compound; space group; case; method; remark; result
stannite Cu2CdSiTe4; I-42m; -; HSE06 hybrid DFT; -; theoretical band gap 1.28 eV
ScAgGa; Cmcm; -; r²SCAN+rVV10; -; theoretical band gap 0.00 eV
Ba2ZrTiN4 (barium zirconium titanium nitride); I-4; fixed Ba2HfZrN4 cell; r2SCAN meta-GGA; without LO-TO splitting; highest zone-center phonon 788 cm⁻¹
NaLuPo2; R-3m; -; DFT (PBEsol); doubtful; "mean electronic relative permittivity 9.513; long-wavelength refractive index (mean over directions) 3.084"
beta-NiMn; -; under uniaxial strain of +1.6% in the [110] direction; DFT (PBEsol); -; magnetic moment 2.15 μB per atom
Mg2CdC3N6; C2/m; -; PBE0; doubtful: it includes the strain energy of another functional's geometry; energy of mixing from MgCN2 and CdCN2 in the R-3m structure 5.241 meV/atom
CaCdSi (calcium cadmium silicide); P6_3/mmc; -; HSE06 hybrid DFT; without LO-TO splitting; highest zone-center phonon 292 cm⁻¹
SbInO3; Pna2_1; -; r2SCAN meta-GGA; -; static dielectric constant 24.3
InGaN2 (indium gallium nitride); P-4m2; -; DFT (PBEsol); -; "mean lattice thermal conductivity at 300 K 91.65 W/(m K); lattice thermal conductivity across the c axis at 300 K 100.3 W/(m K); mean lattice thermal conductivity at 300 K with a single isotope of each element 98.22 W/(m K)"
SiGe9; I-4m2; under uniaxial strain of +1.6% in the [110] direction; DFT-LDA; -; volume 21.8 Å³ per atom
CaCo2SiSb; I4mm; (001)-plane biaxial strain: +2.4%, cell clamped out of plane; optB88-vdW; -; density of states within about 0.2 eV of the Fermi level 0.777 states/eV per atom
GeTe2; P2_1/c; -; DFT-LDA; -; density of states within about 0.4 eV of the Fermi level 0.303 states/eV per atom
W3HfSe4Te4; Pmm2; -; HSE06 hybrid DFT; -; theoretical band gap 0.00 eV
InGa4P4Sb; R3m; -; PET-OMAD-S (machine-learned potential); -; volume 22.5 Å³ per atom
In3V2NiSe6; P-62m; -; HSE06 hybrid DFT; -; "density of states within about 0.4 eV of the Fermi level 0.254 states/eV per atom; spin polarisation near the Fermi level 48.05 %; highest zone-centre vibration of the computed cell 328.7 cm⁻¹; largest spin moment on one atom 1.274 μB"
Ta2Si; I4/mcm; +3% biaxial strain in the (001) plane, other dimensions held; HSE06 hybrid DFT; -; "density of states within about 0.2 eV of the Fermi level 0.382 states/eV per atom; energy relative to the unstrained cell 44.72 meV/atom; mean in-plane stress, positive in tension 14.22 GPa"